Calculations on a Ga atom (bonded to 4 O at 1.79 to 1.95 Å) in a-Ga-Zn-O (cation ratio Ga:Zn = 2:1) (no defects, quench #1) with r2SCAN (remark: such values missed their lab check; a learned potential made the glass) yield a quadrupole coupling C_Q of ⁷¹Ga of 15.4 MHz and a field-gradient asymmetry η of 0.39.
Calculations on the in-layer N interstitial defect in free-standing ML 2H-MoTe$_{2}$ with HSE06 (remark: the same atoms are lower as another defect; may be a broken-symmetry spin state; such sites, shapes and spins missed their lab check) yield a net spin moment (charge -1) of 2 μB and a net spin moment (charge -2) of 1 μB.
With rev-vdW-DF2, we obtain for MoF6 adsorbed on Ir(111), with a quarter layer of O in fcc hollows (2×2) (coverage 0.98 per nm², intact) (remark: not checked against measurements; partly dissociated, with a bond stretched by over 18%; a bond of the surface opens) an adsorption energy (negative if bound) of -0.82 eV.
With rev-vdW-DF2//r²SCAN+rVV10, we obtain for OH adsorbed on amorphous SiO2 with 4.1 OH per nm² (not dissociated, surface concentration 0.69E14 cm-2) (remark: the same calculation in r2SCAN+rVV10 missed its lab check; distant slab atoms move, so it may depend on the cell's size; one small patch, and a learned potential made the glass; the surface is metastable, as it has a lower form; a bond of the surface opens) an adsorption energy (negative if bound) of -1.03 eV.